DFT results

Ga5AlAs4Sb2 (P3m1, #156); DFT-PBEsol; elastic stiffness c44: 29.09 GPa; Poisson's ratio (Voigt–Reuss–Hill average): 0.262; estimated Vickers hardness (empirical correlation): 5.235 GPa; speed of sound (longitudinal, polycrystalline): 4.561 km s⁻¹; polycrystalline transverse sound velocity: 2.591 km s⁻¹; θD from elastic constants: 294.8 K